Relaxed structures from a DFT study of interstitial H in amorphous In-La oxide (In:La = 5:1)

They can include metastable forms and reference structures, such as a clean host or a free molecule. Learned potentials proposed many of the starting structures, and made any amorphous part.

A periodic cell (HIn50La10O90, charge +1), relaxed in r2SCAN:
151
Lattice="12.7259 0 0 0 12.7259 0 0 0 12.7259" pbc="T T T"
In 2.279 7.242 0.087
O 6.441 1.695 0.198
O 0.532 2.717 0.225
In 7.8 10.801 0.295
La 8.422 6.332 0.633
O 8.195 3.982 0.674
In 2.077 4.208 0.681
In 0.743 0.616 0.821
O 3.846 2.757 0.769
In 5.963 3.738 0.794
O 3.785 10.105 0.769
O 10.365 7.675 0.949
La 3.986 12.345 0.932
O 11.243 4.717 1.087
O 1.383 11.307 1.054
O 9.697 11.649 1.111
O 6.106 6.039 1.297
O 6.238 11.707 1.315
O 1.109 6.015 1.369
H 4.508 5.646 1.507
In 11.938 6.636 1.748
La 5.332 8.594 1.692
In 10.45 9.667 1.713
O 8.12 9.247 1.809
O 8.861 1.631 1.921
O 3.788 5.089 1.89
O 2.927 7.899 2.037
In 6.838 0.787 2.159
In 12.234 3.122 2.172
In 1.886 9.659 2.223
O 2.193 0.673 2.432
O 12.004 0.955 2.365
O 12.586 8.737 2.369
O 1.534 3.593 2.659
In 10.034 0.064 2.832
In 3.299 2.381 2.843
O 6.424 3.472 2.848
In 8.79 3.515 2.94
O 4.941 0.909 3.116
O 8.419 5.671 3.163
In 6.3 5.577 3.466
O 10.823 3.618 3.619
O 10.044 10.549 3.616
La 2.675 6.094 3.694
O 5.623 9.972 3.662
In 7.813 10.257 3.655
O 7.865 12.393 3.671
O 11.259 6.612 3.802
O 4.956 7.099 3.829
O 2.57 10.613 3.877
La 0.767 12.612 4.216
In 12.208 8.477 4.406
In 9.27 7.039 4.539
O 3.831 3.294 4.595
O 7.703 8.428 4.724
O 8.087 2.566 4.819
O 10.51 0.395 4.878
In 5.857 2.717 4.863
O 12.636 10.478 4.897
La 4.633 11.762 4.854
In 11.753 4.925 5.047
O 1.079 4.959 5.08
O 1.327 7.846 5.152
In 5.371 8.528 5.321
O 6.394 4.747 5.399
In 8.247 0.588 5.593
O 0.782 1.881 5.745
O 10.504 8.612 5.689
In 10.707 11.01 5.704
O 6.017 0.837 5.875
In 1.847 9.884 5.913
O 2.416 12.001 5.91
In 2.306 3.531 6.142
O 3.41 5.568 6.323
O 6.006 10.336 6.336
O 8.66 11.359 6.291
O 8.95 6.282 6.41
In 11.372 1.638 6.513
O 10.917 3.7 6.461
O 3.595 8.904 6.513
La 8.492 4.092 6.767
In 1.45 6.425 6.789
O 12.251 12.446 6.838
O 12.021 6.281 6.859
O 5.913 7.375 7.074
La 8.167 8.662 7.091
In 5.351 5.269 7.176
In 1.703 0.629 7.269
O 3.212 2.036 7.282
O 9.282 1.322 7.423
O 5.95 3.17 7.559
In 11.455 8.258 7.6
O 0.602 9.551 7.657
In 5.105 1.257 7.808
O 10.511 10.246 7.808
O 1.267 4.532 7.869
In 4.141 7.783 8.22
In 11.872 4.52 8.313
In 5.678 10.846 8.315
O 4.048 12.17 8.263
In 8.836 11.833 8.374
O 11.823 2.253 8.59
O 7.165 5.122 8.644
In 12.141 11.431 8.63
O 2.17 7.165 8.739
O 6.834 12.684 8.712
O 7.606 10.148 8.882
O 9.838 4.258 8.985
O 4.385 5.76 9.192
O 9.082 7.864 9.222
O 1.187 12.718 9.169
In 9.847 2.046 9.425
O 12.083 7.485 9.377
O 5.099 9.136 9.5
In 1.103 8.735 9.624
In 6.388 3.484 9.655
In 2.154 5.065 9.727
In 8.727 5.903 9.737
O 10.361 12.526 9.679
O 5.128 1.76 9.981
In 3.051 12.226 10.1
O 2.381 3.048 10.194
O 12.302 10.19 10.223
O 12.672 4.506 10.336
O 7.926 2.27 10.378
La 0.384 1.9 10.548
In 7.519 8.829 10.5
O 2.447 10.264 10.625
In 6.587 0.421 10.802
In 5.12 6.171 11.138
O 7.174 6.769 11.131
La 10.919 8.293 11.201
O 4.904 11.858 11.195
In 3.83 2.445 11.442
In 4.415 9.738 11.444
O 10.502 2.433 11.491
O 5.443 4.13 11.479
O 9.899 5.981 11.474
O 9.089 9.888 11.505
In 10.417 11.752 11.735
O 2.578 0.669 11.838
In 11.208 4.397 11.776
O 2.71 5.42 11.759
O 0.862 8.331 11.796
O 8.345 12.657 11.827
O 12.409 12.633 11.87
In 0.674 10.569 11.99
O 4.204 7.718 12.101
O 6.396 9.421 12.176
In 8.622 2.074 12.491
O 11.485 10.1 12.697

A periodic cell (HIn50La10O90, charge +1), relaxed in HSE06:
151
Lattice="12.7259 0 0 0 12.7259 0 0 0 12.7259" pbc="T T T"
In 2.276 7.247 0.092
O 6.461 1.717 0.214
O 0.55 2.69 0.224
In 7.801 10.798 0.287
La 8.422 6.317 0.634
O 8.218 3.981 0.69
In 2.059 4.225 0.698
In 0.74 0.602 0.832
O 3.855 2.803 0.763
In 5.984 3.744 0.793
O 3.821 10.108 0.759
La 3.995 12.334 0.909
O 10.365 7.669 0.958
O 1.4 11.293 1.024
O 11.309 4.716 1.053
O 9.701 11.646 1.112
O 6.113 6.01 1.304
O 6.251 11.717 1.29
O 1.116 6.047 1.413
H 4.502 5.625 1.524
La 5.317 8.594 1.685
In 10.444 9.666 1.705
In 11.932 6.632 1.759
O 8.116 9.261 1.799
O 8.856 1.626 1.935
O 3.754 5.124 1.915
O 2.921 7.936 2.03
In 6.843 0.771 2.154
In 12.234 3.106 2.158
In 1.865 9.675 2.229
O 2.193 0.656 2.427
O 12.007 0.943 2.372
O 12.576 8.75 2.381
O 1.524 3.565 2.644
In 10.032 0.056 2.836
In 3.296 2.365 2.817
O 6.418 3.484 2.854
In 8.786 3.51 2.952
O 4.938 0.878 3.074
O 8.412 5.673 3.17
In 6.301 5.576 3.474
O 10.827 3.648 3.586
In 7.814 10.252 3.642
O 10.04 10.539 3.61
La 2.668 6.14 3.695
O 5.628 9.966 3.653
O 7.862 12.384 3.68
O 11.258 6.614 3.811
O 4.969 7.104 3.827
O 2.543 10.619 3.882
La 0.776 12.614 4.236
In 12.199 8.491 4.406
In 9.272 7.032 4.541
O 3.823 3.218 4.592
O 7.73 8.445 4.736
O 8.085 2.571 4.826
La 4.633 11.772 4.829
O 10.507 0.389 4.876
In 5.857 2.724 4.858
O 12.627 10.487 4.909
In 11.77 4.921 5.04
O 1.091 4.954 5.073
O 1.3 7.842 5.162
In 5.373 8.54 5.317
O 6.38 4.738 5.409
In 8.245 0.596 5.599
O 10.516 8.595 5.699
In 10.698 11.015 5.704
O 0.783 1.861 5.756
O 6.004 0.856 5.875
In 1.848 9.879 5.911
O 2.425 11.992 5.92
In 2.315 3.523 6.133
O 3.412 5.541 6.323
O 5.948 10.368 6.318
O 8.67 11.389 6.314
O 10.929 3.695 6.444
O 8.934 6.27 6.397
In 11.366 1.631 6.527
O 3.579 8.859 6.479
La 8.495 4.083 6.778
In 1.455 6.404 6.788
O 12.034 6.269 6.872
O 12.24 12.449 6.852
O 5.908 7.381 7.066
La 8.173 8.6 7.099
In 5.351 5.272 7.186
In 1.712 0.622 7.271
O 3.2 2.038 7.29
O 9.282 1.371 7.412
O 5.941 3.18 7.594
In 11.499 8.271 7.585
O 0.62 9.554 7.66
In 5.094 1.275 7.812
O 10.526 10.241 7.796
O 1.271 4.527 7.873
In 4.128 7.791 8.207
In 11.874 4.494 8.299
In 5.676 10.85 8.301
O 4.067 12.195 8.292
In 8.829 11.791 8.386
O 11.814 2.246 8.605
In 12.137 11.434 8.632
O 7.177 5.112 8.66
O 2.16 7.165 8.731
O 6.85 12.658 8.73
O 7.589 10.104 8.855
O 9.841 4.262 8.971
O 1.194 0.004 9.168
O 4.392 5.8 9.191
O 9.075 7.851 9.233
In 9.842 2.041 9.423
O 12.074 7.527 9.38
O 5.04 9.169 9.472
In 1.105 8.738 9.626
In 6.401 3.479 9.671
In 2.131 5.067 9.736
In 8.737 5.897 9.742
O 10.336 12.509 9.675
O 5.142 1.767 10
In 3.053 12.22 10.107
O 2.381 3.064 10.215
O 12.307 10.198 10.218
O 12.653 4.492 10.322
O 7.932 2.266 10.382
In 7.547 8.83 10.504
La 0.397 1.904 10.556
O 2.443 10.271 10.634
In 6.588 0.415 10.798
In 5.147 6.189 11.119
O 7.188 6.778 11.14
La 10.925 8.302 11.202
O 4.908 11.859 11.202
In 3.832 2.454 11.446
In 4.42 9.736 11.436
O 10.485 2.443 11.488
O 5.452 4.155 11.477
O 9.898 5.981 11.477
O 9.097 9.897 11.496
In 10.415 11.757 11.741
O 2.605 0.675 11.829
In 11.196 4.396 11.758
O 2.639 5.428 11.769
O 0.87 8.336 11.794
O 8.339 12.659 11.833
O 12.405 12.637 11.878
In 0.665 10.566 11.98
O 4.201 7.707 12.091
O 6.403 9.422 12.151
In 8.619 2.071 12.497
O 11.479 10.1 12.691

A periodic cell (HIn50La10O90, charge -1), relaxed in r2SCAN:
151
Lattice="12.7259 0 0 0 12.7259 0 0 0 12.7259" pbc="T T T"
O 6.392 1.782 0.073
In 2.284 7.409 0.133
O 0.395 2.703 0.169
In 7.869 10.808 0.337
In 1.919 4.191 0.416
O 8.26 4.034 0.551
La 8.431 6.362 0.602
O 3.83 3.13 0.736
O 3.845 10.106 0.721
In 0.679 0.614 0.798
In 5.994 3.846 0.763
O 10.405 7.661 0.911
O 11.296 4.745 1.067
O 1.286 11.305 1.137
O 9.787 11.661 1.083
O 6.097 5.996 1.204
O 6.265 11.812 1.172
La 3.895 12.292 1.234
O 1.183 6.061 1.331
La 5.311 8.616 1.729
In 10.543 9.664 1.713
O 8.933 1.674 1.821
In 11.971 6.638 1.76
O 8.302 9.327 1.901
In 6.868 0.879 2.045
In 12.246 3.14 2.17
O 2.829 8.062 2.155
O 2.141 1.001 2.271
O 12.029 0.982 2.4
O 12.536 8.669 2.401
O 1.51 3.767 2.523
In 1.789 9.807 2.54
O 6.618 3.294 2.732
In 10.076 0.114 2.798
In 3.342 2.642 2.832
In 8.791 3.532 2.916
O 4.198 4.59 3.033
O 5.024 1.011 3.061
O 8.33 5.687 3.138
O 3.059 11.336 3.281
In 6.109 5.484 3.38
O 10.81 3.636 3.585
La 2.611 6.044 3.613
O 10.243 10.649 3.622
O 7.932 12.47 3.558
O 4.982 7.199 3.745
O 5.804 10.089 3.663
In 7.945 10.345 3.732
O 11.278 6.6 3.836
La 1.048 12.672 4.122
O 0.659 10.289 4.431
In 9.247 7.05 4.476
In 12.346 8.429 4.49
In 5.811 2.627 4.713
O 8.11 2.6 4.826
O 7.752 8.487 4.762
O 10.419 0.453 4.872
O 3.673 2.441 4.899
La 4.723 11.808 4.877
O 1.046 4.829 5.096
In 11.715 4.884 5.064
In 5.376 8.583 5.218
H 3.579 9.303 5.212
O 6.298 4.654 5.33
O 1.421 7.733 5.338
In 8.273 0.612 5.529
O 10.612 8.687 5.645
In 10.63 10.997 5.703
O 6.096 0.844 5.88
O 0.838 1.713 5.859
O 2.479 11.848 5.869
O 8.526 11.268 6.103
In 2.31 3.4 6.217
In 1.972 9.761 6.205
O 3.362 5.375 6.286
O 10.895 3.585 6.435
O 8.943 6.308 6.354
In 11.426 1.526 6.481
O 5.858 10.185 6.547
La 8.453 4.105 6.707
O 12.147 12.214 6.66
In 1.407 6.239 6.845
O 11.956 6.177 6.89
O 5.646 7.358 6.97
In 5.29 5.224 7.124
La 8.012 8.696 7.115
In 1.965 0.494 7.292
O 9.304 1.16 7.418
O 0.284 9.531 7.488
O 5.99 3.192 7.586
In 11.265 8.16 7.642
O 3.173 2.113 7.665
In 5.152 1.289 7.799
O 10.322 10.269 7.802
O 1.239 4.369 7.934
O 2.985 9.402 8.036
O 3.991 12.252 8.182
In 11.84 4.415 8.296
In 8.787 11.821 8.294
In 4.133 7.725 8.419
In 5.557 10.822 8.527
O 11.813 2.159 8.558
O 7.188 5.192 8.57
In 12.068 11.379 8.563
O 6.828 12.699 8.634
O 2.106 6.956 8.774
O 9.81 4.207 8.941
O 7.583 10.177 8.919
O 9.189 7.848 9.091
O 1.173 12.645 9.111
O 4.432 5.72 9.237
O 12.16 7.524 9.347
In 9.84 1.982 9.381
In 1.23 8.825 9.401
In 6.408 3.553 9.638
In 8.764 5.91 9.692
O 5.358 8.891 9.679
O 10.359 12.484 9.657
In 2.115 5.051 9.798
O 5.172 1.765 9.976
In 3.073 12.175 10.086
O 12.414 10.198 10.17
O 7.939 2.28 10.31
O 12.634 4.454 10.326
La 0.409 1.857 10.484
In 7.538 8.832 10.527
In 6.648 0.421 10.736
O 2.333 3.163 10.667
O 2.516 10.273 10.739
O 5.119 11.624 10.694
O 7.239 6.766 11.097
In 5.14 6.203 11.213
La 11.038 8.277 11.181
O 10.513 2.396 11.429
O 5.505 4.173 11.43
O 9.941 5.987 11.421
In 3.988 2.361 11.539
In 4.521 9.729 11.495
O 9.137 9.871 11.498
O 0.876 8.338 11.72
In 10.45 11.733 11.698
O 2.773 0.585 11.847
In 11.173 4.353 11.772
O 2.709 5.597 11.781
O 12.462 12.63 11.815
O 8.378 12.678 11.811
In 0.753 10.523 11.999
O 4.258 7.739 12.215
O 6.504 9.352 12.31
In 8.623 2.106 12.424
O 11.538 10.099 12.663

A periodic cell (HIn50La10O90, charge -1), relaxed in HSE06:
151
Lattice="12.7259 0 0 0 12.7259 0 0 0 12.7259" pbc="T T T"
O 6.435 1.827 0.104
In 2.273 7.375 0.148
O 0.435 2.664 0.167
In 7.863 10.816 0.353
In 1.864 4.211 0.517
O 8.298 4.05 0.558
La 8.444 6.356 0.593
O 3.806 3.153 0.693
In 5.984 3.869 0.747
O 3.874 10.102 0.715
In 0.69 0.6 0.817
O 10.416 7.65 0.921
O 11.418 4.755 1.012
O 1.303 11.289 1.132
O 9.788 11.668 1.091
O 6.136 6.009 1.201
O 6.267 11.844 1.157
La 3.901 12.281 1.242
O 1.214 6.098 1.466
La 5.284 8.59 1.728
In 10.542 9.665 1.717
O 8.929 1.678 1.841
In 11.978 6.648 1.791
O 8.322 9.351 1.895
In 6.872 0.885 2.048
In 12.219 3.112 2.158
O 2.847 8.085 2.154
O 2.164 0.986 2.272
O 12.033 0.97 2.41
O 12.513 8.684 2.432
O 1.47 3.719 2.554
In 1.789 9.809 2.552
O 6.599 3.331 2.727
In 10.072 0.11 2.809
In 3.345 2.655 2.803
In 8.765 3.536 2.923
O 4.165 4.627 2.957
O 5.038 1.023 3.061
O 8.316 5.689 3.126
O 3.073 11.336 3.286
In 6.093 5.471 3.373
O 10.794 3.688 3.538
La 2.624 6.068 3.647
O 10.243 10.649 3.632
O 7.926 12.461 3.56
O 5.815 10.07 3.663
In 7.949 10.342 3.721
O 4.997 7.196 3.752
O 11.266 6.61 3.855
La 1.095 12.668 4.135
O 0.69 10.288 4.429
In 9.233 7.026 4.466
In 12.334 8.446 4.513
In 5.801 2.613 4.706
O 8.083 2.593 4.823
O 7.789 8.5 4.762
O 10.392 0.461 4.875
O 3.671 2.504 4.851
La 4.737 11.784 4.88
O 1.041 4.84 5.097
In 11.715 4.883 5.057
In 5.383 8.582 5.22
H 3.579 9.293 5.214
O 6.264 4.636 5.33
O 1.395 7.735 5.363
In 8.263 0.609 5.53
O 10.626 8.692 5.683
In 10.604 10.995 5.717
O 6.079 0.845 5.889
O 0.85 1.682 5.872
O 2.503 11.841 5.886
O 8.511 11.274 6.112
In 2.309 3.402 6.202
In 1.959 9.759 6.212
O 3.355 5.374 6.298
O 8.914 6.26 6.312
O 10.893 3.554 6.396
In 11.424 1.5 6.481
O 5.831 10.193 6.554
La 8.435 4.091 6.709
O 12.118 12.197 6.658
In 1.394 6.229 6.856
O 11.943 6.157 6.909
O 5.649 7.362 6.956
In 5.285 5.225 7.13
La 8.039 8.701 7.096
In 1.998 0.494 7.305
O 9.291 1.144 7.427
O 0.271 9.532 7.496
O 3.22 2.099 7.584
O 6.005 3.204 7.624
In 11.256 8.132 7.678
In 5.174 1.297 7.822
O 10.31 10.306 7.81
O 1.211 4.357 7.907
O 2.954 9.369 8.033
O 4.008 12.265 8.223
In 11.824 4.359 8.25
In 8.791 11.82 8.303
In 4.133 7.733 8.4
In 5.571 10.831 8.536
O 11.792 2.13 8.554
O 7.228 5.181 8.598
In 12.065 11.365 8.561
O 6.835 12.683 8.666
O 2.109 6.926 8.783
O 9.812 4.19 8.916
O 9.325 7.818 8.947
O 7.589 10.146 8.905
O 1.185 12.651 9.107
O 4.507 5.789 9.208
In 9.831 1.969 9.385
O 12.202 7.546 9.38
In 1.232 8.821 9.39
In 8.825 5.94 9.634
In 6.44 3.553 9.662
O 5.341 8.9 9.687
O 10.35 12.481 9.683
In 1.971 5.044 9.819
O 5.189 1.785 10.014
In 3.077 12.166 10.107
O 12.431 10.201 10.172
O 7.947 2.268 10.323
O 12.584 4.414 10.29
La 0.388 1.838 10.49
O 2.324 3.103 10.473
In 7.516 8.895 10.554
O 2.51 10.267 10.745
O 5.129 11.604 10.699
In 6.636 0.422 10.76
In 5.255 6.273 11.119
O 7.315 6.841 11.05
La 11.065 8.289 11.197
O 10.496 2.408 11.436
O 5.518 4.24 11.419
O 9.945 6.002 11.394
In 3.917 2.413 11.493
In 4.502 9.711 11.499
O 9.132 9.866 11.501
In 11.144 4.361 11.745
In 10.444 11.74 11.715
O 2.81 0.586 11.847
O 2.491 5.545 11.797
O 0.864 8.347 11.79
O 12.464 12.626 11.841
O 8.36 12.673 11.827
In 0.746 10.515 12.006
O 4.233 7.679 12.175
O 6.486 9.357 12.33
In 8.618 2.112 12.44
O 11.524 10.108 12.664

A periodic cell (HIn50La10O90, charge +1), relaxed in r2SCAN:
151
Lattice="12.7259 0 0 0 12.7259 0 0 0 12.7259" pbc="T T T"
O 6.296 1.744 0.105
O 0.368 2.692 0.19
In 1.913 4.146 0.317
In 7.811 10.844 0.291
O 8.198 3.997 0.589
La 8.405 6.323 0.636
In 0.744 0.634 0.831
O 3.817 3.161 0.809
In 5.985 3.822 0.791
O 3.809 10.118 0.802
O 10.356 7.688 0.943
La 4.006 12.357 1.014
O 11.235 4.746 1.067
O 1.128 6.008 1.142
O 1.383 11.328 1.068
O 9.719 11.669 1.103
O 6.026 5.961 1.257
O 6.292 11.803 1.293
In 11.955 6.646 1.689
La 5.345 8.568 1.698
In 10.421 9.68 1.694
O 8.129 9.278 1.797
O 8.897 1.664 1.874
O 2.924 7.883 1.926
In 6.832 0.909 2.148
In 12.201 3.142 2.161
In 1.918 9.666 2.197
O 12.662 8.669 2.347
O 2.195 0.839 2.396
O 12.009 0.971 2.386
O 1.499 3.749 2.489
In 10.033 0.088 2.83
O 6.549 3.225 2.799
In 3.31 2.591 2.913
O 4.91 0.895 3.028
In 8.758 3.517 2.971
O 8.276 5.65 3.136
O 4.128 4.568 3.333
In 6.052 5.506 3.428
La 2.461 6.057 3.369
O 10.806 3.644 3.624
O 5.632 10.06 3.625
In 7.801 10.312 3.631
O 10.053 10.559 3.602
O 7.882 12.454 3.655
O 11.248 6.601 3.762
O 4.906 7.222 3.79
O 2.579 10.654 3.839
La 0.839 12.63 4.169
In 12.189 8.476 4.375
In 9.202 7.01 4.465
O 7.714 8.476 4.702
La 4.645 11.872 4.818
O 10.522 0.39 4.886
O 8.108 2.569 4.876
In 5.818 2.692 4.869
O 12.657 10.473 4.859
O 3.698 2.408 4.999
In 11.776 4.94 5.038
O 1.141 4.905 5.112
O 1.323 7.807 5.1
In 5.36 8.583 5.282
O 6.335 4.707 5.39
H 3.954 5.199 5.403
In 8.246 0.585 5.607
O 10.511 8.597 5.675
In 10.726 11.011 5.685
O 0.758 1.82 5.764
O 6.043 0.827 5.935
In 1.856 9.864 5.874
O 2.431 11.967 5.918
In 2.245 3.359 6.23
O 3.572 5.328 6.294
O 8.951 6.252 6.344
O 5.973 10.361 6.314
O 8.67 11.356 6.286
In 11.384 1.62 6.507
O 10.977 3.698 6.464
O 3.566 8.824 6.48
La 8.563 4.063 6.742
In 1.456 6.426 6.726
O 12.043 6.26 6.845
O 12.261 12.422 6.862
La 8.194 8.687 7.049
O 5.933 7.406 7.061
In 1.665 0.517 7.304
In 5.551 5.307 7.284
O 9.319 1.325 7.429
O 5.913 3.168 7.599
In 11.453 8.25 7.583
O 0.603 9.536 7.621
O 2.975 2.062 7.749
In 4.978 1.307 7.799
O 10.508 10.238 7.79
O 1.356 4.571 7.881
In 4.182 7.844 8.234
In 11.914 4.535 8.321
In 5.704 10.892 8.289
O 4.038 12.174 8.269
In 8.841 11.836 8.375
O 11.873 2.263 8.584
O 7.248 5.084 8.636
In 12.107 11.422 8.649
O 2.198 7.168 8.655
O 6.859 12.686 8.726
O 7.623 10.139 8.849
O 9.886 4.269 8.991
O 4.431 5.807 9.162
O 9.115 7.869 9.193
O 1.172 12.661 9.236
In 9.881 2.047 9.414
O 12.1 7.478 9.352
O 5.112 9.203 9.491
In 1.114 8.746 9.575
In 6.423 3.452 9.657
In 2.228 5.086 9.728
In 8.766 5.919 9.74
O 10.373 12.525 9.679
O 5.114 1.75 9.969
In 3.074 12.25 10.13
O 12.302 10.179 10.218
O 12.703 4.53 10.338
O 7.959 2.257 10.357
La 0.414 1.883 10.533
In 7.548 8.85 10.486
O 2.464 10.277 10.639
In 6.597 0.424 10.796
O 2.334 3.237 10.756
O 7.193 6.793 11.111
In 5.124 6.184 11.174
La 10.934 8.308 11.189
O 4.914 11.89 11.212
O 5.506 4.154 11.424
O 10.519 2.426 11.46
O 9.918 5.997 11.48
In 4.462 9.8 11.453
O 9.118 9.927 11.484
In 4.006 2.394 11.577
O 2.836 5.593 11.7
O 0.838 8.364 11.732
In 10.432 11.768 11.742
In 11.197 4.386 11.753
O 8.361 12.699 11.835
O 2.639 0.702 11.898
O 12.432 12.643 11.866
In 0.688 10.597 11.975
O 4.274 7.803 12.081
O 6.441 9.464 12.161
In 8.623 2.091 12.462
In 2.31 7.351 12.692
O 11.509 10.107 12.707

A periodic cell (HIn50La10O90, charge +1), relaxed in HSE06:
151
Lattice="12.7259 0 0 0 12.7259 0 0 0 12.7259" pbc="T T T"
O 6.364 1.779 0.166
O 0.427 2.674 0.169
In 7.78 10.841 0.293
In 1.898 4.146 0.468
La 8.412 6.287 0.645
O 3.773 3.051 0.714
O 8.189 3.996 0.651
In 0.753 0.614 0.816
In 5.917 3.825 0.834
O 3.835 10.093 0.799
O 11.339 4.737 1.026
O 10.36 7.671 0.966
La 4.009 12.348 0.965
O 1.391 11.298 1.061
O 9.697 11.663 1.113
O 1.16 6.015 1.273
O 6.084 6.003 1.272
O 6.282 11.817 1.292
In 11.962 6.647 1.715
La 5.327 8.531 1.695
In 10.384 9.672 1.687
O 8.122 9.292 1.795
O 8.894 1.652 1.908
O 2.961 7.857 1.929
In 6.822 0.906 2.168
In 12.185 3.106 2.155
In 1.944 9.634 2.187
O 2.202 0.81 2.371
O 12.011 0.955 2.368
O 12.685 8.662 2.359
O 1.48 3.678 2.541
In 10.023 0.077 2.837
O 6.543 3.201 2.838
In 3.348 2.555 2.857
O 4.165 4.588 2.877
O 4.878 0.862 3.018
In 8.741 3.506 2.986
O 8.265 5.64 3.164
In 6.035 5.483 3.428
La 2.53 6.001 3.4
O 10.803 3.682 3.593
O 5.647 9.995 3.613
In 7.81 10.299 3.629
O 10.052 10.549 3.6
O 7.854 12.434 3.685
O 11.248 6.607 3.779
O 2.57 10.636 3.826
O 4.862 7.146 3.941
La 0.859 12.589 4.132
In 12.204 8.49 4.371
In 9.204 6.991 4.472
O 7.753 8.486 4.729
La 4.656 11.832 4.785
O 10.508 0.379 4.883
O 8.112 2.569 4.913
O 3.727 2.679 4.913
In 5.845 2.711 4.923
O 12.656 10.483 4.874
In 11.792 4.945 5.03
O 1.157 4.905 5.103
O 1.311 7.827 5.139
In 5.424 8.611 5.313
O 6.324 4.72 5.397
In 8.24 0.581 5.627
H 4.019 6.326 5.598
O 0.732 1.765 5.731
O 10.549 8.59 5.69
In 10.732 11.011 5.697
O 6.004 0.843 5.936
In 1.872 9.858 5.879
O 2.442 11.965 5.89
In 2.169 3.314 6.163
O 3.604 5.83 6.326
O 8.97 6.243 6.348
O 5.977 10.432 6.282
O 8.706 11.387 6.332
O 11.006 3.687 6.439
In 11.362 1.598 6.51
O 3.617 8.901 6.489
In 1.468 6.431 6.741
La 8.593 4.058 6.759
O 12.066 6.241 6.863
O 12.228 12.408 6.894
O 5.978 7.435 7.088
La 8.26 8.631 7.08
In 1.639 0.472 7.285
In 5.56 5.321 7.282
O 9.309 1.386 7.423
O 2.986 2 7.577
O 5.858 3.186 7.619
In 11.534 8.265 7.566
O 0.641 9.529 7.64
In 4.96 1.301 7.807
O 1.392 4.555 7.822
O 10.521 10.207 7.804
In 4.159 7.822 8.203
In 11.926 4.494 8.292
In 5.69 10.863 8.273
O 4.052 12.175 8.309
In 8.823 11.779 8.41
O 11.855 2.242 8.585
O 7.258 5.06 8.644
O 2.186 7.161 8.703
In 12.085 11.417 8.679
O 7.597 10.077 8.835
O 6.871 12.631 8.757
O 9.894 4.266 8.969
O 4.447 5.82 9.165
O 9.103 7.85 9.236
O 1.168 12.651 9.219
In 9.868 2.04 9.422
O 12.087 7.514 9.365
O 5.041 9.209 9.47
In 1.116 8.737 9.611
In 6.421 3.443 9.667
In 2.206 5.074 9.706
In 8.779 5.9 9.744
O 10.341 12.5 9.687
O 5.138 1.742 9.977
In 3.056 12.212 10.135
O 12.308 10.168 10.233
O 12.692 4.502 10.297
O 7.95 2.253 10.362
O 2.368 3.125 10.392
La 0.423 1.876 10.52
In 7.556 8.838 10.504
O 2.443 10.263 10.672
In 6.585 0.407 10.802
In 5.179 6.185 11.13
O 7.214 6.784 11.117
La 10.921 8.308 11.189
O 4.902 11.872 11.236
O 5.494 4.161 11.435
In 4.444 9.763 11.449
In 3.915 2.433 11.472
O 10.479 2.442 11.47
O 9.923 5.979 11.481
O 9.096 9.928 11.494
In 11.205 4.38 11.725
O 2.698 5.468 11.733
O 0.841 8.336 11.771
In 10.409 11.772 11.767
O 8.337 12.692 11.845
O 2.621 0.694 11.857
O 12.414 12.628 11.877
O 4.23 7.734 12.034
In 0.659 10.57 11.998
O 6.418 9.432 12.163
In 8.582 2.103 12.485
In 2.3 7.279 12.707
O 11.476 10.096 12.709
